First-principles data

Si0.5Ge0.5(100)-(2×1):Cl with one Cl per dimer atom, C atom (in CH3AlCl; bonded to 3 H and Al) of reacted AlMe2Cl (split into CH3AlCl2 (with Cl from the slab, on Cl) and CH3 (on Si)), adsorbed at an areal density of 0.82/nm²
functional: PBEsol ΔSCF on r2SCAN+rVV10 geometries
remark: its lab check passed, but had no case like this; one random arrangement of the alloy; other products may be lower
E_B(C 1s) (adsorbate-free surface E_vac = 0, calibrated to one experimental line): 288.71 eV

amorphous In-Ga-Zn-O (In:Ga:Zn = 5:1:3), O atom (bonded to 3 In; 2.79 Å from the defect) at two interstitial H from a split H2 (charge 0; as one H on metal and a hydroxyl; the metals nearest to either H are Zn at 1.7 Å, Zn at 2.0 Å, In at 2.5 Å, In at 2.6 Å and In at 2.6 Å)
functional: r2SCAN
remark: such values missed their lab check; a learned potential made the glass
¹⁷O QCC (C_Q): 5.12 MHz
η_Q: 0.51